At the Boltzmann equation in r²SCAN level, β-NaFeO2-type zinc germanium nitride (temperature: 300) shows an average κL at 300 K (BTE, r2SCAN) of 63.87 W m-1 K-1, a κ_lat along the lowest-conductivity axis (T = 300 K, r²SCAN) of 61.7 W m-1 K-1, a κph anisotropy ratio (max/min, 300 K, r2SCAN-BTE) of 1.08, a mean relative phonon linewidth at 300 K (BTE, r2SCAN) of 0.72 % and a proportion of κL due to wave-like phonon tunnelling at 300 K (Boltzmann equation, r2SCAN) of 0.32 %. At the Boltzmann equation in r²SCAN level, BaThP₂ (R3̄m, No. 166) (temperature: 300) shows an average κL at 300 K (BTE, r2SCAN) of 6.98 W m-1 K-1, a lattice thermal conductivity along the least conductive direction at 300 K (BTE, r2SCAN) of 5.75 W m-1 K-1, a κph anisotropy ratio (max/min, 300 K, r2SCAN-BTE) of 1.32, a mean relative phonon linewidth at 300 K (BTE, r2SCAN) of 1.95 % and a proportion of κL due to wave-like phonon tunnelling at 300 K (Boltzmann equation, r2SCAN) of 1.30 %. According to Boltzmann equation in r²SCAN, lanthanum hafnate pyrochlore (temperature: 300) has an average κL at 300 K (BTE, r2SCAN) of 3.01 W m-1 K-1, a κ_lat along the lowest-conductivity axis (T = 300 K, r²SCAN) of 3.00 W m-1 K-1, a κph anisotropy ratio (max/min, 300 K, r2SCAN-BTE) of 1.00, a mean relative phonon linewidth at 300 K (BTE, r2SCAN) of 4.10 % and a proportion of κL due to wave-like phonon tunnelling at 300 K (Boltzmann equation, r2SCAN) of 19.00 %. According to Boltzmann equation in r²SCAN, tetragonal LaVO4 (I41/amd) (temperature: 300) has an average κL at 300 K (BTE, r2SCAN) of 8.09 W m-1 K-1, a lattice thermal conductivity along the least conductive direction at 300 K (BTE, r2SCAN) of 7.10 W m-1 K-1, a κph anisotropy ratio (max/min, 300 K, r2SCAN-BTE) of 1.42, a mean relative phonon linewidth at 300 K (BTE, r2SCAN) of 1.83 % and a proportion of κL due to wave-like phonon tunnelling at 300 K (Boltzmann equation, r2SCAN) of 3.58 %. According to Boltzmann equation in r²SCAN, Lu2Ti2O7 (C2/m) (temperature: 300) has an average κL at 300 K (BTE, r2SCAN) of 5.81 W m-1 K-1, a κ_lat along the lowest-conductivity axis (T = 300 K, r²SCAN) of 5.60 W m-1 K-1, a κph anisotropy ratio (max/min, 300 K, r2SCAN-BTE) of 1.11, a mean relative phonon linewidth at 300 K (BTE, r2SCAN) of 2.81 % and a proportion of κL due to wave-like phonon tunnelling at 300 K (Boltzmann equation, r2SCAN) of 5.57 %. At the Boltzmann equation in r²SCAN level, MgZnO2 (P3m1) (temperature: 300, grain: 20) shows an average κL at 300 K (BTE, r2SCAN) of 45.83 W m-1 K-1, a lattice thermal conductivity along the least conductive direction at 300 K (BTE, r2SCAN) of 35.41 W m-1 K-1, a κph anisotropy ratio (max/min, 300 K, r2SCAN-BTE) of 1.44, a mean relative phonon linewidth at 300 K (BTE, r2SCAN) of 0.86 %, a proportion of κL due to wave-like phonon tunnelling at 300 K (Boltzmann equation, r2SCAN) of 0.24 % and a mean phonon thermal conductivity κph at 300 K and 20 nm grain size calculated with the r2SCAN functional of 12.4 W m-1 K-1. At the Boltzmann equation in r²SCAN level, Hf₄Zr₆Co₉AuSn₂Bi₈ (P4̄, No. 81) (temperature: 300) shows an average κL at 300 K (BTE, r2SCAN) of 7.05 W m-1 K-1, a lattice thermal conductivity along the least conductive direction at 300 K (BTE, r2SCAN) of 6.32 W m-1 K-1, a κph anisotropy ratio (max/min, 300 K, r2SCAN-BTE) of 1.35 and a mean relative phonon linewidth at 300 K (BTE, r2SCAN) of 0.60 %. At the Boltzmann equation in r²SCAN level, CuHg₂AlTe₄ (I4̄2m, No. 121) (temperature: 300) shows an average κL at 300 K (BTE, r2SCAN) of 1.46 W m-1 K-1, a lattice thermal conductivity along the least conductive direction at 300 K (BTE, r2SCAN) of 1.02 W m-1 K-1, a κph anisotropy ratio (max/min, 300 K, r2SCAN-BTE) of 1.65, a mean fractional phonon linewidth ⟨Γ/ω⟩ at T = 300 K from r²SCAN of 4.1 % and a proportion of κL due to wave-like phonon tunnelling at 300 K (Boltzmann equation, r2SCAN) of 5.69 %.